Simulation summary

* non-crystalline InGaZnO₄, O atom (bonded to 2 Ga and 1 Zn at 1.82 to 2.10 Å), pristine, quenched model 2: LAK on r2SCAN geometries (remark: such values missed their lab check; a learned potential made the glass) ¹⁷O C_Q 4.35 MHz